Q: What does r2SCAN give for a Zn atom (bonded to 4 O; 3.19 Å from the defect) at interstitial H (charge -1; as H on metal; nearest metals In at 1.8 Å, In at 2.8 Å, Ga at 3.0 Å, Zn at 3.2 Å and In at 3.3 Å) in underdense amorphous InGaZnO4 of density 5.24 g/cm³ (remark: not checked against measurements; a learned potential made the glass; usually not the lowest form at this charge; includes a lasting rearrangement of the glass; without the cell's charged background, about 0.2 eV higher per unit of positive charge; with the core hole its sign may differ)?
A: The initial-state chemical shift of the Zn 1s binding energy from its mean in the defect-free film is 0.15 eV and the Zn 1s BE shift (initial state only, same atom, defective minus pristine) is 0.11 eV.